DFT results

With HSE06, we obtain for a neutral vacant P site (7-fold site) in SrMg5P4 in P-3m1 (40-atom supercell) (remark: doubtful: the k-mesh, or the interpolation on it, may be too coarse) a theoretical widest DOS gap near the Fermi level EF of 0.952 eV, a theoretical HOMO-LUMO energy gap ΔEHL of 0.000 eV, a net μ_spin per cell of 0.500 Bohr magnetons and a maximum local spin moment of 0.017 Bohr magnetons.

With TM, we obtain for a neutral Ca-on-Y antisite defect in CaY2SnN in P4/mmm (30-atom supercell) a density of states within about 0.4 eV of the Fermi energy of 0.380 states/eV per atom.